{"formula": "Bi_Si at the PtSi(001)/Si(001) interface", "case": "0.84×10¹⁴/cm²", "xc": "r2SCAN", "remark": "the reference site may not be converged; an idealized interface; this method failed its lab check", "segregation energy from bulk Si [eV]": -1.38, "E_seg (relative to bulk PtSi) [eV]": -2.18, "partitioning energy (bulk PtSi minus bulk Si) [eV]": 0.80}
{"formula": "monolayer MoSSe (S side down) on Ru(10-11)", "xc": "r2SCAN+rVV10 with HSE06 band edges", "remark": "this method failed a lab check: a barrier's change between two contacts, against spectra", "electron Schottky barrier [eV]": 0.756, "hole Schottky barrier [eV]": 1.191}